We ran r2SCAN meta-GGA on Ir5PtBeZnAl4 in Imm2 and found that its K<sub>0</sub> is 244 GPa.
When Cu<sub>5</sub>Hg<sub>4</sub>Si (010) in Cmmm is calculated with r2SCAN meta-GGA, the work function Φ is 4.14 eV.
When CoCu2Be8Al in R3m is calculated with r2SCAN meta-GGA, the E<sub>f</sub> is -0.20 eV atom⁻¹.
We ran r2SCAN meta-GGA on Y<sub>11</sub>Al<sub>2</sub>Ge<sub>8</sub> in I4/mmm and found that its K<sub>0</sub> is 76 GPa.
We ran r²SCAN+rVV10 on NaMg2Zr3 in P-6m2 and found that its net spin moment is 0.00 μB per atom.
When Li<sub>3</sub>Pd<sub>4</sub>Sc<sub>3</sub>Te<sub>14</sub> in P3m1 is calculated with r²SCAN+rVV10, the net spin moment is 0.00 μB per atom.
We ran r²SCAN+U on iron orthovanadate (FeVO<sub>4</sub>) in P-1 (element: O, face: (1 0 0)) and found that its E<sub>f</sub>(V_O) at the surface is 1.91 eV.
When La<sub>3</sub>CS<sub>2</sub> in I4/mmm is calculated with r²SCAN+rVV10, the K<sub>0</sub> is 85 GPa.
When gadolinium(II) oxide (GdO) in R-3m is calculated with r²SCAN+rVV10, the E<sub>f</sub> is -3.07 eV atom⁻¹.
When TlCa<sub>7</sub>W<sub>8</sub>O<sub>32</sub> in P-4 is calculated with r²SCAN+U+rVV10, the net spin moment is 0.00 μB per atom.
When TlAg<sub>3</sub>F<sub>6</sub> in P2<sub>1</sub>/c is calculated with r²SCAN+rVV10, the E<sub>f</sub> is -1.51 eV atom⁻¹.
When CdZn3Sn4N8 in P-4m2 is calculated with r²SCAN+rVV10, the net spin moment is 0.00 μB per atom.